Formula & Method & Result \\
\hline
RuGa2(001)/La2O2S(0001) stack & r2SCAN+rVV10 with HSE06 band edges & valence band offset of RuGa2 with respect to La2O2S 2.81 eV; conduction band offset of RuGa2 with respect to La2O2S -0.686 eV \\
P63mc PbI2(0001) [4H polytype] on P-3m1 La2O3(0001) & r2SCAN+rVV10 with HSE06 band edges & valence band offset of PbI2 with respect to La2O3 -0.190 eV; conduction band offset of PbI2 with respect to La2O3 -3.27 eV \\